a NH2-treated Ga dangling bond (N3 back-bonded) near the SiO2/GaN interface on the polar faces (0.7 Å from the SiO2/Ga-face GaN(0001) interface (interface 1), on the GaN side) was studied in HSE06 hybrid DFT (remark: one site in one model; the site was built around H, so may be tight; a lower structure may be missing; the passivant also bonds to other atoms; its depth differs with its charge; not checked against measurements), where its passivation reaction energy (negative = exothermic) with N2 and H2 molecules as reservoirs, EF at mid-gap of GaN equals -1.17 eV and its ΔEr of passivation by NH3 releasing 1/2 H2 (ΔEr < 0 exothermic), EF = midgap of GaN equals -0.06 eV.
a regular Si-Si bond with added NH near the interface of SiO2 on relaxed Si0.25Ge0.75(001) (located in Si0.25Ge0.75, interface 2 at a distance of 0.7 Å) was studied in r2SCAN meta-GGA (remark: one site in one model; a lower structure may be missing; not checked against measurements), where its passivation reaction energy (negative = exothermic) with N2 and H2 molecules as reservoirs, EF at mid-gap of Si0.25Ge0.75 equals -1.39 eV and its passivation reaction energy (negative if exothermic) from NH3, releasing H2 (Fermi level at mid-gap of Si0.25Ge0.75) equals -0.40 eV.